First-principles data

Q: What does r2SCAN+rVV10 give for Ti at the coincidence interface between Ir(111) and bilayer graphene (one solute atom in 0.83 nm², cells matched 13:16 at the surfaces, in-plane twist 13.9°, graphene strains -0.5% and -0.5%) (remark: the same calculation in r2SCAN missed its lab check; an idealized interface, with no sites tried inside the graphene)?
A: The Rice-Wang strengthening energy per solute atom (positive = strengthening, negative = embrittling), solute remaining on the Ir surface is 0.00 eV and the W$_{sep}$(segregated) − W$_{sep}$(clean), solute on the Ir free surface is 0.00 J/m².

Task: estimate the r2SCAN result for Mo substituting for Al at the Σ5 (310)[001] symmetric tilt grain boundary in L12 Al3Sc (one solute atom per 1.06 nm²) (remark: not checked against measurements).
Answer: solute-induced change in the work of separation per solute atom in the Rice-Wang model, lowest-energy site on either fracture surface (negative = embrittling) 1.01 eV, work of separation with solute minus that without, per area (solute at the most stable site of either fracture surface) 0.15 J/m² and E(solute at its most stable site on either fracture surface) − E(solute substituted in bulk Al$_{3}$Sc) -0.57 eV

Q: What does RPBE give for Sc at the coincidence interface of Mo(110) with TiN(001) (one solute atom per 0.84 nm², matched at 12:10 surface cells, rotated by 26.2°, TiN strained by -1.9% and -4.1%) (remark: the same calculation in r2SCAN missed its lab check; an idealized interface, with no sites tried inside the TiN; the fracture surfaces are metastable)?
A: The Rice-Wang embrittlement energy per solute atom, signed negative for embrittlers and positive for cohesion enhancers, solute ending up on the TiN fracture surface is 2.67 eV.

Task: estimate the PBEsol result for Mn substituting for Al at the NiAl(110)/Ta-terminated WC-type TaN(0001) coincidence interface (interfacial solute density of one atom per 1.51 nm², 13:20 surface cells in coincidence at 16.1°, TaN side strained by 1.5% and -0.6%) (remark: the same calculation in r2SCAN missed its lab check; an idealized interface, with no sites tried inside the TaN; the conductor would break within itself first).
Answer: Rice-Wang embrittlement energy per solute atom, signed negative for embrittlers and positive for cohesion enhancers, solute ending up on the NiAl fracture surface 0.41 eV

Q: What does r2SCAN give for Cr at the Σ5 (001) twist grain boundary in bcc Mo (one solute atom per 0.99 nm²) (remark: only its sign was checked against measurements)?
A: The solute-induced change in the work of separation per solute atom in the Rice-Wang model, lowest-energy site on either fracture surface (negative = embrittling) is 0.19 eV and the work of separation with solute minus that without, per area (solute at the most stable site of either fracture surface) is 0.03 J/m².

Q: What does r2SCAN give for P at the Cu(111)/Al-terminated wurtzite AlN(0001) coincidence interface (interfacial solute density of one atom per 0.72 nm², 13:9 surface cells in coincidence at 13.9°, AlN side strained by -2.2% and -2.2%) (remark: this method missed its lab check; an idealized interface, with no sites tried inside the AlN; the conductor would break within itself first; includes a transfer of charge that parted faces wouldn't have)?
A: The Rice-Wang embrittlement energy per solute atom, signed negative for embrittlers and positive for cohesion enhancers, solute ending up on the AlN fracture surface is -1.56 eV and the change in work of separation per unit area, solute on the AlN fracture surface is -0.35 J/m².

Q: What does RPBE give for Ru substituting for Si at the coincidence interface of C54 TiSi2(001) with Ru(0001) (one solute atom per 0.79 nm², matched at 1:3 surface cells, rotated by 29.9°, Ru strained by 2% and 1.4%, with a the shortest axis and c the longest) (remark: the same calculation in r2SCAN missed its lab check; an idealized interface, with no sites tried inside the Ru; the conductor would break within itself first)?
A: The Rice-Wang strengthening energy per solute atom (positive = strengthening, negative = embrittling), solute remaining on the Ru surface is 1.32 eV.

Task: estimate the RPBE result for Si substituted at Al sites of the NiAl(110)/wurtzite AlN(000-1) coincidence interface, N-terminated on the AlN side (interfacial solute density of one atom per 0.93 nm², 8:11 surface cells in coincidence at 12.4°, AlN side strained by 3.7% and -2.7%) (remark: the same calculation in r2SCAN missed its lab check; an idealized interface, with no sites tried inside the AlN; the conductor would break within itself first).
Answer: Rice-Wang embrittlement energy per solute atom, signed negative for embrittlers and positive for cohesion enhancers, solute ending up on the NiAl fracture surface -0.13 eV

Task: estimate the RPBE result for Al at the coincidence interface of Ru(0001) with β-Si3N4(0001) (one solute atom per 1.58 nm², matched at 25:3 surface cells, rotated by 30°, Si3N4 strained by 2.6% and 2.6%) (remark: the same calculation in r2SCAN missed its lab check; an idealized interface, with no sites tried inside the Si3N4; the fracture surfaces are metastable; includes a transfer of charge that parted faces wouldn't have).
Answer: Rice-Wang embrittlement energy per solute atom, signed negative for embrittlers and positive for cohesion enhancers, solute ending up on the Si$_{3}$N$_{4}$ fracture surface 0.52 eV

Q: What does r2SCAN give for Cl impurity at the coincidence interface of (111)-oriented Cu and (110)-oriented W (1 solute per 1.11 nm², 10:8 surface unit cell match, twist angle 5.3°, W strain -0.3% and -2.3%) (remark: this method missed its lab check; an idealized interface, with no sites tried inside the W; the conductor would break within itself first)?
A: The Rice-Wang strengthening energy per solute atom (positive = strengthening, negative = embrittling), solute remaining on the W surface is -4.29 eV and the W$_{sep}$(segregated) − W$_{sep}$(clean), solute on the W free surface is -0.62 J/m².

Task: estimate the PBEsol result for Ga at the Mo/β-Si$_{3}$N$_{4}$ coincidence phase boundary, (110) plane of Mo against (0001) plane of β-Si$_{3}$N$_{4}$ (interfacial solute density of one atom per 1.05 nm², 15:2 surface cells in coincidence at 19.5°, Si$_{3}$N$_{4}$ side strained by 3.6% and 1.5%) (remark: the same calculation in r2SCAN missed its lab check; an idealized interface, with no sites tried inside the Si3N4; the fracture surfaces are metastable).
Answer: Rice-Wang strengthening energy per solute atom (positive = strengthening, negative = embrittling), solute remaining on the Mo surface -0.85 eV

Task: estimate the PBEsol result for W impurity at the coincidence interface of (111)-oriented Cu and (0001)-oriented Ru (1 solute per 0.72 nm², 13:12 surface unit cell match, twist angle 16.1°, Ru strain -2.7% and -2.7%) (remark: the same calculation in r2SCAN missed its lab check; an idealized interface, with no sites tried inside the Ru; the conductor would break within itself first).
Answer: Rice-Wang strengthening energy per solute atom (positive = strengthening, negative = embrittling), solute remaining on the Ru surface 1.14 eV